{"compound": "Zr2NbN3", "space_group": "I4/mmm", "system": "+0.5% uniaxial strain along [001]", "method": "SevenNet-0 (machine-learned potential)", "strain energy [meV/atom]": 0.353, "uniaxial stress (tension positive) [GPa]": 1.906}
{"compound": "trigonal GeBiSb₃Te₇", "space_group": "No. 156", "system": "-1.5% biaxial strain parallel to (112̄0)", "method": "rev-vdW-DF2", "strain energy [meV/atom]": 3.568, "mean in-plane normal stress in the tension-positive convention [GPa]": -1.244}
{"compound": "orthorhombic ordered Sn₀.₂₅Ge₀.₅Si₀.₂₅O₂", "space_group": "No. 44", "system": "+3% equibiaxial strain in (100), other strain components zero", "method": "DFT (PBEsol)", "strain energy [meV/atom]": 31.00, "mean in-plane normal stress in the tension-positive convention [GPa]": 16.12}
{"compound": "orthorhombic ordered Cd₀.₅Zn₀.₅Se₀.₅Te₀.₅", "space_group": "No. 25", "system": "-2% biaxial strain parallel to (001)", "method": "DFT-LDA", "strain energy [meV/atom]": 4.388, "mean in-plane normal stress in the tension-positive convention [GPa]": -1.284}
{"compound": "B2 cobalt aluminide", "space_group": "No. 221", "system": "+1% biaxial strain parallel to (001)", "method": "PET-OMat-S (machine-learned potential)", "strain energy [meV/atom]": 1.840, "mean in-plane normal stress in the tension-positive convention [GPa]": 2.581}
{"compound": "CoNi7Si3Ge", "space_group": "Pm", "system": "+2.4% uniaxial strain along [001]", "method": "PET-OMat-S (machine-learned potential)", "strain energy [meV/atom]": 3.801, "uniaxial stress (tension positive) [GPa]": 4.395}
{"compound": "marcasite-type ruthenium diphosphide", "system": "+3% biaxial strain parallel to (100)", "method": "DFT (PBEsol)", "strain energy [meV/atom]": 28.88, "mean in-plane normal stress in the tension-positive convention [GPa]": 10.42}
{"compound": "tetragonal PtNiSi₂ (platinum nickel silicide)", "space_group": "No. 99", "system": "+2% axial strain in the [100] direction", "method": "PET-OMat-S (machine-learned potential)", "strain energy [meV/atom]": 0.719, "uniaxial stress (tension positive) [GPa]": 0.933}
{"compound": "monoclinic HfO2", "space_group": "P21/c", "system": "+5.4% shear strain between [100] and [010]", "method": "DFT (PBE)", "strain energy [meV/atom]": 13.89, "shearing stress [GPa]": 6.995}
{"compound": "rhombohedral cadmium silicon arsenide (CdSiAs₂)", "space_group": "No. 160", "system": "+2.4% equibiaxial strain in (0001), other strain components zero", "method": "PET-MAD-S 1.6 (machine-learned potential)", "strain energy [meV/atom]": 11.64, "mean in-plane normal stress in the tension-positive convention [GPa]": 2.983}
{"compound": "orthorhombic Ni-Ag-Al compound Ni₃Ag₃Al₂", "space_group": "No. 25", "system": "-1% biaxial strain parallel to (001)", "method": "EAM (force field)", "strain energy [meV/atom]": 1.356, "mean in-plane normal stress in the tension-positive convention [GPa]": -1.442}
{"compound": "rhombohedral ordered In₀.₅Ga₀.₅Se", "space_group": "No. 160", "system": "+2.4% axial strain in the [112̄0] direction", "method": "SevenNet-l3i5+D3(BJ) (machine-learned potential)", "strain energy [meV/atom]": 2.247, "uniaxial stress (tension positive) [GPa]": 1.109}